First-principles data

Ti diffusion along the Σ9 (114)[1-10] symmetric tilt grain boundary in bcc W was studied in RPBE (remark: the same calculation in r2SCAN missed its lab check), where its segregation energy relative to the most stable site in bulk W (negative = favourable) equals -0.44 eV.